First-principles data

compound; symmetry; case; method; remark; result
Ba₂Cu₃O₄Cl₂(103) surface; I4/mmm, tetragonal; Cu termination above O₂Cl; r²SCAN; -; E_vac − E_F 3.53 eV
NbCoP; Pnma; (210) surface, ending in P over Nb; r²SCAN; -; E_vac − E_F 4.36 eV
ordered Sr₀.₅Ca₁.₅Ge; Pmc2₁, orthorhombic; nitrogen-on-germanium substitution (NGe), Wyckoff 2b, (x, y, z) = (0.5, 0.15, 0.28); r2SCAN with HSE06 band edges; -; "unpaired electron number in the q = +1 state 0.00; unpaired electron number in the q = 0 state 1"
IrPS; P2₁3, cubic; bromine-on-sulfur substitution (BrS), Δμ at the growth limit of lowest defect ΔH_f; r2SCAN with HSE06 band edges; further charges may be stable; defect formation energy at mid-gap 2.02 eV